Task: estimate the SevenNet-0+D3(BJ) (machine-learned potential) result for a neutral magnesium vacancy (site 1 of 2) in monoclinic ordered Mg0.5Zn0.5Se0.75Te0.25 (space group Cm) (32-atom cell, from the pure elements).
Answer: defect formation energy 3.16 eV

Q: What does DFT-HSE06 give for a neutral Y vacancy (16-fold site) in Y3RhSi3 (space group P-1) (28-atom cell, from the pure elements) (remark: doubtful: it includes the strain energy of another functional's geometry)?
A: The defect formation energy is 4.05 eV.

Task: estimate the DFT-PBEsol result for a neutral native tellurium interstitial in trigonal ordered Mg0.25Cd0.75Se0.5Te0.5 (space group P3m1) (48-atom cell, from the pure elements).
Answer: defect formation energy 1.30 eV

Q: What does PET-OMat-S (machine-learned potential) give for a neutral indium antisite on the palladium site in tetragonal InPd4PtGe (space group P4/mmm) (28-atom cell, from the pure elements)?
A: The defect formation energy is 0.59 eV.

Task: estimate the PET-OMat-S (machine-learned potential) result for a neutral phosphorus vacancy (site 5 of 5) in trigonal Ga6NP5 (space group P3m1) (48-atom cell, from the pure elements).
Answer: defect formation energy 2.85 eV

Task: estimate the DFT-r2SCAN result for neutral hydrogen in an interstitial position in tetragonal Pt4Si (space group P4/nmm) (40-atom cell, Si-rich).
Answer: defect formation energy 0.41 eV

Q: What does DFT-PBEsol give for a neutral strontium vacancy in tetragonal RhSrGe2Si (space group I4mm) (45-atom cell, from the pure elements)?
A: The defect formation energy is 3.91 eV.

Q: What does DFT-HSE06 give for a neutral tellurium vacancy in trigonal IrLa6Te2 (space group P31m) (27-atom cell, from the pure elements) (remark: doubtful: it includes the strain energy of another functional's geometry)?
A: The defect formation energy is 4.65 eV.

Task: estimate the DFT-r2SCAN result for a neutral silicon antisite on the germanium site (site 1 of 2) in rhombohedral GeSi5 (space group R3) (48-atom cell, Si-rich).
Answer: defect formation energy 0.08 eV

Q: What does DFT-HSE06 give for a neutral germanium antisite on the silicon site (4-fold site) in tetragonal ordered LaNi2Ge0.5Si1.5 (space group P-4m2) (30-atom cell, from the pure elements) (remark: doubtful: it includes the strain energy of another functional's geometry)?
A: The defect formation energy is 0.14 eV.

Task: estimate the DFT-r2SCAN result for a neutral Sr-on-Mg antisite in Sr6Mg2N (space group Fm-3m) (36-atom cell, from the pure elements).
Answer: defect formation energy 0.78 eV

Q: What does DFT-r2SCAN give for a neutral native zirconium interstitial in orthorhombic Ti2ZrN (space group Cmmm) (36-atom cell, from the pure elements)?
A: The defect formation energy is 5.72 eV.

Q: What does DFT-PBEsol give for a neutral germanium antisite on the vanadium site (site 3 of 4) in orthorhombic WV6Ge (space group Amm2) (32-atom cell, from the pure elements)?
A: The defect formation energy is 0.30 eV.

Q: What does DFT (LDA) give for a neutral sulfur vacancy in monoclinic arsenic(II) sulfide (AsS) (space group C2/m) (36-atom cell, As-rich) (remark: doubtful: it includes the strain energy of another functional's geometry)?
A: The defect formation energy is 1.60 eV.

Q: What does PET-OMAD-S (machine-learned potential) give for a neutral niobium vacancy (site 1 of 2) in trigonal ordered TiTa0.5Nb0.5C (space group P3m1) (48-atom cell, from the pure elements)?
A: The defect formation energy is 4.89 eV.

Q: What does r2SCAN+D3(BJ)-ATM give for a neutral strontium vacancy in tetragonal Ba2SrNBi (space group P4/mmm) (30-atom cell, from the pure elements) (remark: doubtful)?
A: The defect formation energy is 2.34 eV.